Calculated properties

additional Cl atom in a-Ta36Si14N50, in one cell, at the highest saddle of the easiest endless path, with nearby atoms Ta 2.25, N 2.30, Ta 2.31, Ta 2.45, N 2.53, Ta 2.79 Å away, without zero-point energy by RPBE on rescaled r2SCAN geometries (remark: not checked against measurements; a most stable site has a host atom moved to another place, and a lower one may have been missed; for H in metallic glasses such barriers are mostly above the measured ones; a learned potential made the glass) → activation energy of diffusion 4.12 eV